w-Al0.583Lu0.417N with a 180° domain wall on (11-20) (inversion domain boundary of armchair type, one random atomic arrangement on 240 sites, no configurational averaging) was studied in PBEsol on r2SCAN+rVV10 geometries (remark: not checked against measurements), where its DW energy equals 180 mJ/m² and its mean barrier for uniform one-step translation of the domain wall without kinks or nuclei equals 153 mJ/m².